Q: What does DFT (r2SCAN) give for GaSc5N6 (P-6m2, #187) (+1.5% axial strain in the [0001] direction)?
A: The average lateral strain is -0.373 %.

Q: What does DFT (PBE) give for SiC (silicon carbide) (R-3m, #166) (-0.8% axial strain in the [11-20] direction)?
A: The average lateral strain is 0.097 %.

Q: What does DFT (PBEsol) give for ordered Cd0.5Zn0.5O (P3m1, #156) (+1.5% axial strain in the [0001] direction)?
A: The average lateral strain is -0.630 %.

Q: What does DFT (PBE) give for δ3-molybdenum mononitride (-1% axial strain in the [0001] direction)?
A: The average lateral strain is 0.318 %.